Simulation summary

Task: estimate the optB88-vdW result for TaTi3Zn2Si2 (space group Cmcm, #63) (remark: doubtful: it includes the strain energy of another functional's geometry).
Answer: E_f -0.30 eV/atom

Q: What does vdW-DF-cx give for Ti4S2Se3Te3 (space group P3m1, #156)?
A: The E_f is -1.15 eV/atom.

Q: What does SevenNet-l3i5 (machine-learned potential) give for LaMoSb3 (space group Pbcm, #57)?
A: The E_f is -0.51 eV/atom.

Q: What does PBE+D3 give for AlB5N4P2 (space group Cm) (remark: doubtful: it includes the strain energy of another functional's geometry)?
A: The E_f is -0.49 eV/atom.

Task: estimate the PBE result for TaNb3P4 (space group Pmmm, #47).
Answer: E_f -0.61 eV/atom

Task: estimate the PET-OMat-S (machine-learned potential) result for MoC2 (space group P6222, #180).
Answer: E_f 1.17 eV/atom

Task: estimate the LDA+SOC result for WNbS3Se (space group P3m1, #156) (remark: doubtful: it includes the strain energy of another functional's geometry).
Answer: E_f -1.00 eV/atom

Q: What does PBE give for Ge3Si2C (space group P3m1, #156)?
A: The E_f is 0.39 eV/atom.

Task: estimate the r2SCAN result for vanadium(III) nitride (VN) (space group P63mc, #186) (remark: doubtful: it includes the strain energy of another functional's geometry).
Answer: E_f -0.98 eV/atom
Experimentally, VN (Fm-3m) has a formation enthalpy of -217.2 kJ/mol (298 K).

Task: estimate the MACE-MPA-0 (machine-learned potential) result for Cd5STe4 (space group R3m, #160).
Answer: E_f -0.49 eV/atom

Task: estimate the PBEsol+D3(BJ) result for PbGeSe3 (space group Cm, #8) (remark: doubtful: it includes the strain energy of another functional's geometry).
Answer: E_f -0.16 eV/atom

Task: estimate the SCAN result for HfZrTi2S8 (space group Pm, #6) (remark: doubtful: it includes the strain energy of another functional's geometry).
Answer: E_f -1.55 eV/atom

Task: estimate the PBE result for LiCuSi2 (space group Cmcm, #63).
Answer: E_f -0.08 eV/atom

Task: estimate the PBEsol result for AlScFe2O6 (space group R3).
Answer: E_f -2.31 eV/atom

Q: What does PET-OMat-S (machine-learned potential) give for Ag5PS4I2 (space group Amm2, #38)?
A: The E_f is -0.21 eV/atom.

Task: estimate the PBE result for CuAl2B6 (space group C2/m) (remark: doubtful: it includes the strain energy of another functional's geometry).
Answer: E_f 0.04 eV/atom

Task: estimate the PBEsol result for a two-dimensional (2D) nanosheet of ReMoTe4 (remark: doubtful: it includes the strain energy of another functional's geometry).
Answer: E_f -0.06 eV/atom

Q: What does PET-OMat-S (machine-learned potential) give for Ta4ZrN5 (space group P-6m2)?
A: The E_f is -1.25 eV/atom.

Task: estimate the PBEsol result for BaMgSe2 (space group R-3m, #166).
Answer: E_f -1.56 eV/atom

Q: What does PBE give for MgZn4O5 (space group R3m, #160)?
A: The E_f is -1.67 eV/atom.

Task: estimate the r2SCAN result for ScSbO4 (space group I-4, #82).
Answer: E_f -2.19 eV/atom

Task: estimate the PBE result for stishovite (silicon(IV) oxide).
Answer: E_f -2.56 eV/atom
Experiment gives it a formation enthalpy of -874.4 kJ/mol (stishovite, 298 K).

Task: estimate the PBE result for nickel monosilicide (NiSi) (space group Fm-3m, #225).
Answer: E_f 0.01 eV/atom
In the lab, NiSi (Pnma) shows a formation enthalpy of -20.5 kcal/mol (298 K, listed as formation energy).

Task: estimate the PBE result for PdPt3Ge2Si2 (space group Pm, #6).
Answer: E_f -0.56 eV/atom

Q: What does PBEsol give for cubic perovskite lead metastannate?
A: The E_f is -1.43 eV/atom.

Task: estimate the PBE+U result for EuFe4Si2 (space group P42/mnm, #136).
Answer: E_f -0.22 eV/atom

Task: estimate the r2SCAN result for MgCd2ZnSe4 (space group Amm2, #38) (remark: doubtful: it includes the strain energy of another functional's geometry).
Answer: E_f -0.94 eV/atom

Task: estimate the PET-OMat-S+D3(BJ) (machine-learned potential) result for In2SeS (space group Pnma, #62).
Answer: E_f -0.54 eV/atom

Q: What does PET-OMat-S (machine-learned potential) give for In4AlP4As (space group Imm2, #44)?
A: The E_f is -0.29 eV/atom.

Task: estimate the rev-vdW-DF2 result for WCrTe4 (space group P-6m2, #187).
Answer: E_f -0.04 eV/atom

Q: What does PBE give for Mn5CoSiAs3 (space group Cmc21, #36)?
A: The E_f is -0.16 eV/atom.

Q: What does r2SCAN give for PbSrNb2O6 (space group P4/mmm, #123) (remark: doubtful: it includes the strain energy of another functional's geometry)?
A: The E_f is -2.63 eV/atom.